Simulation summary

Calculations on a Cl interstitial in AlN (aluminum nitride) (in the q = +1 charge state) with r²SCAN yield a distance from Cl to N (the nearest N) of 1.68 Å, a stretching force constant between Cl and N (the nearest N) of 20.2 eV/Å², a distance from Cl to Al (the nearest Al) of 2.13 Å, a stretching force constant between Cl and Al (the nearest Al) of 11.9 eV/Å², a distance from Cl to Al (the 2nd nearest Al) of 2.20 Å and a stretching force constant between Cl and Al (the 2nd nearest Al) of 8.3 eV/Å².